DFT results

r2SCAN meta-GGA predicts that an O vacancy with added Cl near the interface of amorphous HfO2 on amorphous In2O3 (2.0 Å into the amorphous HfO2 from interface 1) (remark: one site in one model; a metastable level in HSE06; includes a wider rearrangement of the stack; the same calculation in HSE06 missed its lab check) has an ε(+3/+2) − E_VBM, a-In2O3 of 0.96 eV.